First-principles data

α-cristobalite SiO2(101) with 4.9 Q3 silanols (single Si-OH) per nm², reaction O-SiMe3* + ZrCp(NMe2)3 → O-Zr(C5H5)(NMe2)2* + SiMe3(NMe2) (inhibitor's displacement; following O-H* + SiMe3(NMe2) → O-SiMe3* + HNMe2; the grafted Si is bonded to one O of the surface), surface supercell of 1.63 nm² | ωB97M-V//r2SCAN+rVV10 (remark: not checked against measurements; a lower path may exist) | activation energy with respect to the adsorbed reactant: 2.11 eV | ETS relative to separated reactants: 0.90 eV | reverse barrier from the adsorbed products: 0.87 eV
IGZO in P2/m, indium monovacancy, Ga and Zn ordered in rows, charge -2, spin 1/2, on the In site with 6 O at a mean 2.19 Å, about Cs symmetry, nucleus: Ga with 5 O at 1.87 to 2.19 Å, 3.7 Å from the atom with the most spin, mean of 2 alike | DD-PBE0 on HSE06 geometries (remark: the isotropic part lacks core polarization) | ⁶⁹Ga isotropic hyperfine coupling: -2.81 MHz | ⁶⁹Ga anisotropic hyperfine parameter b (A∥ = a + 2b): 0.38 MHz